Computed values

Crystal  Space group  Method  Result
rhombohedral Na4LaCe3S8  R-3m  r²SCAN  conduction-band density-of-states effective mass 9.4 m_0; N_C (300 K) 7.2e+20 per cm³; energy separation to the next conduction band of the same spin 0.01 eV; separation between the spin-up and spin-down conduction band minima 0.05 eV; hole density-of-states effective mass 19 m_0; effective density of states at the valence band edge at 300 K 2.1e+21 per cm³
cubic Rb2HgPdF6  Fm-3m  r²SCAN  conduction-band density-of-states effective mass 0.76 m_0; N_C (300 K) 1.7e+19 per cm³; energy separation to the next conduction band of the same spin 0.79 eV; hole effective mass m_p* 1.0 m_0; hole density-of-states effective mass 2.2 m_0; effective density of states at the valence band edge at 300 K 8e+19 per cm³
monoclinic Hg2AsCl2  C2/m  r2SCAN+rVV10  conduction-band density-of-states effective mass 0.48 m_0; N_C (300 K) 8.3e+18 per cm³; splitting between the lowest and second-lowest conduction bands 0.59 eV; hole effective mass m_p* 1.4 m_0; hole density-of-states effective mass 2.3 m_0; effective density of states at the valence band edge at 300 K 8.5e+19 per cm³
monoclinic TlHSO4  P21/m  r²SCAN  conduction-band density-of-states effective mass 1.0 m_0; N_C (300 K) 2.5e+19 per cm³; splitting between the lowest and second-lowest conduction bands 0.00 eV; hole effective mass m_p* 2.4 m_0; hole density-of-states effective mass 3.8 m_0; effective density of states at the valence band edge at 300 K 1.8e+20 per cm³
monoclinic CsCuFe2Cl8  C2/m  r2SCAN+U+rVV10  conduction-band density-of-states effective mass 8.4 m_0; N_C (300 K) 6.1e+20 per cm³; energy separation to the next conduction band of the same spin 0.04 eV; hole effective mass m_p* 7.1 m_0; hole density-of-states effective mass 7.7 m_0; effective density of states at the valence band edge at 300 K 5.3e+20 per cm³
Cd2PAt  I-42d  r2SCAN+rVV10  conduction-band density-of-states effective mass 0.10 m_0; N_C (300 K) 8.3e+17 per cm³; splitting between the lowest and second-lowest conduction bands 1.27 eV; hole effective mass m_p* 0.64 m_0; hole density-of-states effective mass 1.4 m_0; effective density of states at the valence band edge at 300 K 4.3e+19 per cm³
clinoenstatite-type magnesium metagermanate  -  r²SCAN  conduction-band density-of-states effective mass 0.38 m_0; N_C (300 K) 5.9e+18 per cm³; splitting between the lowest and second-lowest conduction bands 2.11 eV; hole effective mass m_p* 2.2 m_0; hole density-of-states effective mass 3.2 m_0; effective density of states at the valence band edge at 300 K 1.4e+20 per cm³
monoclinic Fr2Na3Br5  C2/m  r2SCAN+rVV10  conduction-band density-of-states effective mass 0.33 m_0; N_C (300 K) 4.8e+18 per cm³; splitting between the lowest and second-lowest conduction bands 1.42 eV; hole effective mass m_p* 3.5 m_0; hole density-of-states effective mass 6.1 m_0; effective density of states at the valence band edge at 300 K 3.8e+20 per cm³
tetragonal ordered Mg0.9375Zn0.0625O  P4/mmm  r²SCAN  conduction-band density-of-states effective mass 0.37 m_0; N_C (300 K) 5.7e+18 per cm³; splitting between the lowest and second-lowest conduction bands 2.53 eV; hole effective mass m_p* 3.0 m_0; hole density-of-states effective mass 4.5 m_0; effective density of states at the valence band edge at 300 K 2.4e+20 per cm³
InPO4·H2O  P-1  r²SCAN  conduction-band density-of-states effective mass 0.47 m_0; N_C (300 K) 8e+18 per cm³; splitting between the lowest and second-lowest conduction bands 1.63 eV; hole effective mass m_p* 5.9 m_0; hole density-of-states effective mass 6.5 m_0; effective density of states at the valence band edge at 300 K 4.2e+20 per cm³
triclinic RbKSnSe3  P-1  r2SCAN+rVV10  conduction-band density-of-states effective mass 0.44 m_0; N_C (300 K) 7.4e+18 per cm³; splitting between the lowest and second-lowest conduction bands 0.31 eV; hole effective mass m_p* 1.7 m_0; hole density-of-states effective mass 4.3 m_0; effective density of states at the valence band edge at 300 K 2.2e+20 per cm³
monoclinic Tl2OsI2Br4  C2/m  r2SCAN+rVV10  conduction-band density-of-states effective mass 1.6 m_0; N_C (300 K) 4.9e+19 per cm³; energy separation to the next conduction band of the same spin 0.18 eV; hole effective mass m_p* 2.1 m_0; hole density-of-states effective mass 3.0 m_0; effective density of states at the valence band edge at 300 K 1.3e+20 per cm³
tetragonal CoIn2Te4  I-42m  r2SCAN+rVV10  conduction-band density-of-states effective mass 0.76 m_0; N_C (300 K) 1.6e+19 per cm³; energy separation to the next conduction band of the same spin 0.27 eV; hole effective mass m_p* 1.0 m_0; hole density-of-states effective mass 1.5 m_0; effective density of states at the valence band edge at 300 K 4.7e+19 per cm³
monoclinic CuZn2SeO6  C2/c  r²SCAN  conduction-band density-of-states effective mass 0.34 m_0; N_C (300 K) 4.9e+18 per cm³; energy separation to the next conduction band of the same spin 0.34 eV; hole effective mass m_p* 40 m_0; hole density-of-states effective mass 17 m_0; effective density of states at the valence band edge at 300 K 1.8e+21 per cm³
monoclinic Rb3HClF  P21/m  r2SCAN+rVV10  conduction-band density-of-states effective mass 0.62 m_0; N_C (300 K) 1.2e+19 per cm³; splitting between the lowest and second-lowest conduction bands 0.83 eV; hole effective mass m_p* 7.3 m_0; hole density-of-states effective mass 13 m_0; effective density of states at the valence band edge at 300 K 1.2e+21 per cm³
orthorhombic Ba3WO5Cl2  Cmcm  r²SCAN  conduction-band density-of-states effective mass 4.2 m_0; N_C (300 K) 2.1e+20 per cm³; splitting between the lowest and second-lowest conduction bands 0.06 eV; hole effective mass m_p* 2.6 m_0; hole density-of-states effective mass 4.1 m_0; effective density of states at the valence band edge at 300 K 2.1e+20 per cm³
orthorhombic Sr3C3H2  Cmcm  r²SCAN  conduction-band density-of-states effective mass 1.1 m_0; N_C (300 K) 2.8e+19 per cm³; splitting between the lowest and second-lowest conduction bands 0.48 eV; hole effective mass m_p* 2.6 m_0; hole density-of-states effective mass 4.3 m_0; effective density of states at the valence band edge at 300 K 2.2e+20 per cm³
C14H20N2O10  P-1  r2SCAN+rVV10  conduction-band density-of-states effective mass 9.5 m_0; N_C (300 K) 7.3e+20 per cm³; splitting between the lowest and second-lowest conduction bands 0.15 eV; hole effective mass m_p* 9.0 m_0; hole density-of-states effective mass 8.8 m_0; effective density of states at the valence band edge at 300 K 6.5e+20 per cm³
orthorhombic Na3SF  Pnma  r²SCAN  conduction-band density-of-states effective mass 0.35 m_0; N_C (300 K) 5.1e+18 per cm³; splitting between the lowest and second-lowest conduction bands 1.70 eV; hole effective mass m_p* 1.8 m_0; hole density-of-states effective mass 6.3 m_0; effective density of states at the valence band edge at 300 K 4e+20 per cm³
Rb2TlAlF6  Fm-3m  r²SCAN  conduction-band density-of-states effective mass 4.8 m_0; N_C (300 K) 2.7e+20 per cm³; splitting between the lowest and second-lowest conduction bands 0.63 eV; hole effective mass m_p* 4.3 m_0; hole density-of-states effective mass 15 m_0; effective density of states at the valence band edge at 300 K 1.4e+21 per cm³
cubic HfPtSn  F-43m  r²SCAN  conduction-band density-of-states effective mass 1.8 m_0; N_C (300 K) 5.9e+19 per cm³; splitting between the lowest and second-lowest conduction bands 0.77 eV; hole effective mass m_p* 0.64 m_0; hole density-of-states effective mass 2.5 m_0; effective density of states at the valence band edge at 300 K 9.7e+19 per cm³
PbSc2S4  Pnma  r²SCAN  conduction-band density-of-states effective mass 1.4 m_0; N_C (300 K) 4.2e+19 per cm³; splitting between the lowest and second-lowest conduction bands 0.00 eV; hole effective mass m_p* 0.96 m_0; hole density-of-states effective mass 2.0 m_0; effective density of states at the valence band edge at 300 K 7.1e+19 per cm³
monoclinic CsVOCl4  C2  r2SCAN+rVV10  conduction-band density-of-states effective mass 7.6 m_0; N_C (300 K) 5.3e+20 per cm³; splitting between the lowest and second-lowest conduction bands 1.39 eV; hole effective mass m_p* 3.6 m_0; hole density-of-states effective mass 7.1 m_0; effective density of states at the valence band edge at 300 K 4.8e+20 per cm³
triclinic BaWN3  P1  r²SCAN  conduction-band density-of-states effective mass 2.0 m_0; N_C (300 K) 6.8e+19 per cm³; splitting between the lowest and second-lowest conduction bands 0.34 eV; hole effective mass m_p* 1.4 m_0; hole density-of-states effective mass 2.0 m_0; effective density of states at the valence band edge at 300 K 7.3e+19 per cm³
orthorhombic K2PdICl3  Amm2  r2SCAN+rVV10  conduction-band density-of-states effective mass 1.1 m_0; N_C (300 K) 3e+19 per cm³; splitting between the lowest and second-lowest conduction bands 4.11 eV; hole effective mass m_p* 1.5 m_0; hole density-of-states effective mass 6.3 m_0; effective density of states at the valence band edge at 300 K 4e+20 per cm³
triclinic C14H10N4O3  P-1  r2SCAN+rVV10  conduction-band density-of-states effective mass 7.9 m_0; N_C (300 K) 5.6e+20 per cm³; splitting between the lowest and second-lowest conduction bands 0.03 eV; hole effective mass m_p* 3.9 m_0; hole density-of-states effective mass 4.2 m_0; effective density of states at the valence band edge at 300 K 2.2e+20 per cm³
rhombohedral Ba2AuO2Br  R-3m  r2SCAN+rVV10  conduction-band density-of-states effective mass 1.9 m_0; N_C (300 K) 6.4e+19 per cm³; splitting between the lowest and second-lowest conduction bands 1.65 eV; hole effective mass m_p* 7.7 m_0; hole density-of-states effective mass 19 m_0; effective density of states at the valence band edge at 300 K 2.2e+21 per cm³
Gd2Zn2SbAsO2  P4mm  r²SCAN  conduction-band density-of-states effective mass 0.26 m_0; N_C (300 K) 3.3e+18 per cm³; energy separation to the next conduction band of the same spin 0.10 eV; separation between the spin-up and spin-down conduction band minima 0.07 eV; hole effective mass m_p* 0.34 m_0; hole density-of-states effective mass 2.5 m_0
α-diselenium dibromide  -  r2SCAN+rVV10  conduction-band density-of-states effective mass 1.7 m_0; N_C (300 K) 5.5e+19 per cm³; splitting between the lowest and second-lowest conduction bands 0.00 eV; hole effective mass m_p* 1.6 m_0; hole density-of-states effective mass 6.7 m_0; effective density of states at the valence band edge at 300 K 4.3e+20 per cm³
monoclinic NaPb2NpO6  P21/c  r²SCAN  conduction-band density-of-states effective mass 25 m_0; N_C (300 K) 3.1e+21 per cm³; splitting between the lowest and second-lowest conduction bands 0.00 eV; hole effective mass m_p* 2.3 m_0; hole density-of-states effective mass 6.1 m_0; effective density of states at the valence band edge at 300 K 3.7e+20 per cm³
cubic Cs2NaYAt6  Fm-3m  r2SCAN+rVV10  conduction-band density-of-states effective mass 5.1 m_0; N_C (300 K) 2.9e+20 per cm³; splitting between the lowest and second-lowest conduction bands 0.00 eV; hole effective mass m_p* 1.1 m_0; hole density-of-states effective mass 4.4 m_0; effective density of states at the valence band edge at 300 K 2.3e+20 per cm³
tetragonal Tl2SnCl2F2  I4/mmm  r2SCAN+rVV10  conduction-band density-of-states effective mass 3.0 m_0; N_C (300 K) 1.3e+20 per cm³; splitting between the lowest and second-lowest conduction bands 0.25 eV; hole effective mass m_p* 0.46 m_0; hole density-of-states effective mass 1.3 m_0; effective density of states at the valence band edge at 300 K 3.8e+19 per cm³